DFT results

baddeleyite-type HfO2, niobium dopant on a hafnium site next to a sulfur dopant on an oxygen site, charge 0, spin 1/2, on the O site with 3 Hf at a mean 2.08 Å, about C1 symmetry, nucleus: Hf with 7 O at 2.04 to 2.25 Å, 3.35 Å from the atom with the most spin | PBEsol on HSE06 geometries (remark: hardly checked against measurements for such a metal; the isotropic part lacks core polarization) | isotropic component of the ¹⁷⁷Hf hyperfine tensor: 20.4 MHz | dipolar ¹⁷⁷Hf hyperfine coupling constant T (A∥ = a_iso + 2T): -0.36 MHz